Simulation summary

## Au2Cu3Zn3 (space group Pmmm, orthorhombic), Cd at the Cu position (next to 4 Au, 4 Cu and 4 Zn), 1-in-12 replacement
SevenNet-0 (machine-learned potential) results
substitutional energy: 0.15 eV

## CdZn5O6 (space group Pm), Y substituting for Zn (site 4 of 5), 1 in 10
r2SCAN-L results
remark: doubtful: it includes the strain energy of another functional's geometry
substitutional energy: -3.51 eV

## Al2I2La3 (space group P-1, triclinic), Si at the Al position (3-fold site), 1-in-8 replacement
HSE results
substitutional energy: -0.72 eV

## AuCuRh2Sc4 (space group R-3m, rhombohedral), Pd at the Cu position, 1-in-4 replacement
r2SCAN+rVV10 results
substitutional energy: -1.23 eV

## Al5NbTi4 (space group Cm, monoclinic), Cd at the Al position (next to 6 Al, 2 Nb and 4 Ti), 1-in-15 replacement
PET-MAD-S 1.6 (machine-learned potential) results
substitutional energy: 0.95 eV

## CaCu3Se3 (space group R-3, rhombohedral), Sc at the Ca position, 1-in-4 replacement
GGA-PBEsol results
substitutional energy: -0.24 eV

## N4ScZr4 (space group I4/m, tetragonal), Y at the Sc position, 1-in-4 replacement
SevenNet-0 (machine-learned potential) results
substitutional energy: 0.55 eV

## BaRuIn3 (space group R-3m), Ag substituting for Ru, 1 in 7
SevenNet-l3i5 (machine-learned potential) results
substitutional energy: -0.06 eV

## Cd2MgSSe2 (space group P3m1, trigonal), Bi at the Se position (next to 3 Cd and 3 Mg), 1-in-18 replacement
HSE results
remark: doubtful: it includes the strain energy of another functional's geometry
substitutional energy: 3.20 eV

## cubic perovskite FeO3Sr (space group Pm-3m, cubic), Cu at the Fe position, 1-in-8 replacement
GGA-PBEsol results
remark: doubtful
substitutional energy: 2.81 eV

## GaMoNbTi (space group P4mm, tetragonal), Pb at the Ga position, 1-in-8 replacement
rev-vdW-DF2 results
remark: doubtful: it includes the strain energy of another functional's geometry
substitutional energy: 1.99 eV

## 1T-Te2Zr, Au at the Zr position, 1-in-9 replacement
LDA results
remark: doubtful: it includes the strain energy of another functional's geometry
substitutional energy: 3.94 eV